r2SCAN + spin-orbit coupling run on trigonal Se, mobile holes (h⁺) (remark: The undoped crystal's own electrons and holes change the coefficient by 10 μV/K or more up to 10¹⁸ per cm³ at 900 K, and the second set's often at heavier doping and lower temperature too. Those values hang on the gap, and on giving electrons and holes the same relaxation time. r2SCAN usually makes a gap too narrow. HSE06 gives these bands a gap of 1.54 eV) finished: thermoelectric power (TEP) at 600 K with doping of 1e+18 per cubic centimetre = 692 μV/K, thermoelectric power (TEP) at 600 K with doping of 1e+19 per cubic centimetre = 494 μV/K, thermoelectric power (TEP) at 600 K with doping of 1e+20 per cubic centimetre = 295 μV/K, thermoelectric power (TEP) at 600 K with doping of 1e+21 per cubic centimetre = 102 μV/K